Tl3Y2PuSe6 (C2/m) was studied in r2SCAN+rVV10, where its normalized first moment of the occupied Pu 5f projected density of states about the VBM equals -0.60 eV, its occupation n_4p per Se atom equals 4.6 and its normalized first moment of the occupied Se 4p projected density of states about the VBM equals -2.52 eV.
Within r²SCAN, wurtzite-kesterite ZnAg₂SiS₄ is found to have a normalized first moment of the occupied S 3p projected density of states about the VBM of -3.07 eV.
iron thiogallate (FeGa₂S₄) (I-4) was studied in r²SCAN, where its normalized first moment of the occupied S 3p projected density of states about the VBM equals -3.58 eV.
CdDy₂Te₄ (Fd-3m) was studied in r2SCAN+rVV10, where its normalized first moment of the occupied Te 5p projected density of states about the VBM equals -1.97 eV.